At the spin-polarised G₀W₀@HSE06 (with r²SCAN+U's spin-orbit coupling added) level, NiSb$_{2}$O$_{6}$ [P4$_{2}$/mnm] (start: HSE06) shows a band gap by G0W0 from HSE06 with spin-orbit coupling of 3.53 eV, a splitting of the conduction edge between the spins by G0W0 from HSE06 with spin-orbit coupling of 0.00 eV and a margin from the conduction edge up to the lowest empty d level by G0W0 from HSE06 with spin-orbit coupling of 3.26 eV.
At the spin-polarised G₀W₀@HSE06 (with r²SCAN+U's spin-orbit coupling added) level, CuMnAsO$_{4}$ [Cmcm] (start: HSE06) shows a band gap by G0W0 from HSE06 with spin-orbit coupling of 2.39 eV, a splitting of the conduction edge between the spins by G0W0 from HSE06 with spin-orbit coupling of 0.00 eV and a margin from the conduction edge up to the lowest empty d level by G0W0 from HSE06 with spin-orbit coupling of 2.79 eV.
According to spin-polarised G₀W₀@HSE06 (with r²SCAN+U's spin-orbit coupling added), HgNi$_{3}$O$_{4}$ [P-3m1] (start: HSE06) has a band gap by G0W0 from HSE06 with spin-orbit coupling of 1.82 eV, a splitting of the conduction edge between the spins by G0W0 from HSE06 with spin-orbit coupling of 0.00 eV and a margin from the conduction edge up to the lowest empty d level by G0W0 from HSE06 with spin-orbit coupling of 3.68 eV.